At the rev-vdW-DF2 level, the band of the Hf-N stretch of N bonded to two C and Hf (mixed with the rock of CH3 bonded to N; symmetric N-C stretch of CH3 bonded to N; 2 modes per cell) at the reacting site after the step B-O-H* + Hf(NMe2)4 → B-O-Hf(NMe2)3* + HNMe2 (earlier: BCl3 binds at O-H and loses Cl as HCl, then H2O replaces the grafted group's Cl with OH, releasing HCl (twice)) on α-cristobalite SiO2(101) surface with 4.9 single silanol groups per nm² (supercell cross-section 1.6 nm²) (remark: the product may have lower forms) shows a d_avg of the bonds involved in the stretching mode of 2.041 Å.